compound  space group  case  functional  remark  strain energy per atom [meV per atom]
rhombohedral ordered Hf₀.₅Ti₀.₅C  R3̄m  -2.25% (0001) biaxial strain, out-of-plane dimension fixed  DFT-r2SCAN  doubtful  23.97